First-principles data

| formula | symmetry | case | measured | theory | calculated band-gap energy [eV] |
|---|---|---|---|---|---|
| antifluorite Na2Te | - | - | - | PBE | 2.04 |
| CaBr2 | Pnnm | on the lattice of CaCl2 | - | TPSS | 4.62 |
| Zn2SSe | P-4m2 | - | - | PBE0@PBE | 3.49 |
| rock-salt BaTe | Fm-3m | +0.75% uniaxial strain along [110] | - | rSCAN | 1.90 |
| CdPbSe2 | P-4m2 | - | - | HSE06@PBE | 1.31 |
| cristobalite-type BAsO4 | I-4 | - | - | vdW-DF-cx | 4.34 |
| wurtzite ZnS | P63mc | under 7.5 GPa pressure | ZnS (2H, P63mc) at ambient pressure: band gap 3.91 eV (2 K, gap at Gamma) | PBE | 2.47 |
| BeTe | F-43m | - | band gap 2.8 eV | HSE06@PBE | 2.57 |